Calculated properties

According to r2SCAN+rVV10, the (103) YZnPO surface [P4/nmm] (remark: may be polar) has a surface energy of 1.2 J/m2.

According to band alignment (HSE06, as a correction to r2SCAN), the (10-14) surface of TlBO3 [R-3c] has a barrier for electrons from cubic SiC by HSE06 of -1.32 eV, a barrier for holes from cubic SiC by HSE06 of 1.39 eV and a limiting barrier from cubic SiC by HSE06 at the most stable face of -1.32 eV.

According to r²SCAN, a neutral Cu vacancy in CuGaSeS [I212121] (Cu-rich) has a defect formation energy of 0.4 eV.

At the r2SCAN+rVV10 level, stannite-type Cu₂ZnGeS₄ shows a density of 4.46 g/cm³, an energy above competing phases of -2 meV/atom and a cohesive energy of 3.85 eV/atom. In experiments on it, the density is 4.354 g/cm³ (stannite, 300 K, X-ray).

According to r²SCAN, LiCaAu₅ [I4̄m2] has a net moment of 0.0 μB/atom.

According to r²SCAN, In24SnSi23O72 [P312] has a volume of 13 Å³/atom.

According to r²SCAN, the (131) surface of Pt5In [Cmmm] has an adsorption energy of H by r2SCAN of -0.59 eV, an adsorption energy of CO by r2SCAN of -1.923 eV and an adsorption energy of H less that of CO by r2SCAN of 1.34 eV.

According to r2SCAN+rVV10, ZrCoGa₅ [P4/mmm] has a net moment of 0.0 μB/atom.

At the r2SCAN+rVV10 level, La2Ti3O9 [C2/m] shows a shear modulus of 99 GPa and a Young's modulus of 255 GPa.

At the r2SCAN+rVV10 level, the (11-1) surface of RuGa15Bi8P8 [C2] shows a surface energy of 0.8 J/m2.

At the RPBE level, the (0001) Zr₃N surface [R3̄c] (slab: large) shows an adsorption energy of H by RPBE of -1.04 eV.

According to r²SCAN, the (110) V₂ReOs surface [Fm3̄m] has a work function of 4.9 eV.

At the r2SCAN+rVV10 level, NaLi₂AsO₄ [Pmn2₁] shows a volume of 11 Å³/atom.

At the the study of a defect (r2SCAN, against HSE06's band edges) level, Pd replacing La in La₂NHCl₂ [Ibam] shows a defect's formation energy in mid-gap, under the growth that favours it of 3.90 eV.

According to HSE06+D3, Bi2TeS2 [R3m] has a theoretical least direct gap of 0.90 eV, a theoretical band gap with spin-orbit coupling of 0.00 eV, a density of 7.52 g/cm³ and an energy above competing phases of 24 meV/atom.

At the r2SCAN+rVV10 level, K₂MgZnF₆ [P4/mmm] shows a density-of-states mass of the electrons of 0.54 mₑ, a density-of-states mass of the holes of 3.69 mₑ, an electrons' least distance to the next band, among the states near their edge of 3.56 eV, an electron mass in the lightest direction of 0.53 mₑ, an electron mass in the heaviest direction of 0.57 mₑ and a distance from the electrons' edge to the other spin's of 0.00 eV.